crystal & symmetry & case & functional & surface energy γ [J/m^2] \\
\hline
Ti2VO5 & C2/c & (31-4) surface & r2SCAN+U & 1.35 \\
GaNbI8 & C2/m & (11-1) surface & r2SCAN+U & 0.03 \\
Ca3Ni4Si4 & Immm & (105) surface, no spin & DFT (r2SCAN) & 1.19 \\
Ta4Nb4Ru & R3 & (0001) surface & r2SCAN+rVV10 & 3.01 \\